Compound; Space group; Case; Theory; Remark; Highest optical phonon frequency at Γ [cm⁻¹]
trigonal ordered Zr0.5Ti2.5C2; P3m1; -; MACE-MPA-0 (machine-learned potential); without LO-TO splitting; 630
cubic Bi2Ca6O; Fm-3m; -; PBEsol; without LO-TO splitting; 278
monoclinic C4H12AuN2O6; C2/c; at the lattice parameters of C4H12CuN2O6; rVV10; without LO-TO splitting; 3324
tetragonal Pd9MnTa2; P4/mmm; -; PET-OMat-S (machine-learned potential); without LO-TO splitting; 206
trigonal Na2LiF6; P321; -; SevenNet-l3i5 (machine-learned potential); "doubtful: it relaxed to a cell whose proportions differ from the given one's by over 8%; without LO-TO splitting"; 504
Tl2TeO4; I4/mmm; -; SevenNet-0 (machine-learned potential); "doubtful: it relaxed to a cell whose proportions differ from the given one's by over 8%; without LO-TO splitting"; 639
monoclinic Te2O2SeS; Pm; -; SevenNet-l3i5+D3(BJ) (machine-learned potential); "doubtful: it relaxed to a cell whose proportions differ from the given one's by over 8%; without LO-TO splitting"; 579
Rh8Li3ZnGe4; I4/mmm; -; MACE-MPA-0 (machine-learned potential); without LO-TO splitting; 421
trigonal Al10WTi; P312; -; HSE06; without LO-TO splitting; 391
triclinic C4H5NO4Se; P-1; -; MACE-MPA-0+D3(BJ) (machine-learned potential); without LO-TO splitting; 3164
tetragonal In6CoLa; P4/mmm; -; HSE03; without LO-TO splitting; 194
orthorhombic Ni5Mn; Cmmm; -; MEAM (force field); without LO-TO splitting; 317